compound, system, method, remark, ¹¹⁵In NMR quadrupolar coupling parameter C_Q [MHz]
"a-InGaZnO₄ (low density, 5.53 g/cc)", "In atom (bonded to 4 O; to 5 O without the defect; 2.47 Å from the defect) at an O vacancy holding one H (charge -1; as H on metal; the missing O was bonded to 1 In, 2 Ga and 1 Zn; nearest metals Ga at 1.8 Å, In at 2.5 Å, Ga at 2.5 Å, Zn at 2.7 Å and Zn at 2.9 Å)", HSE06 on r2SCAN geometries, "such values missed their lab check, which had only other elements; a learned potential made the glass; it may ionize in a larger cell; metals trap two of the electrons, and in HSE06 such forms are almost never as stable as charge +1; includes a lasting rearrangement of the glass", -249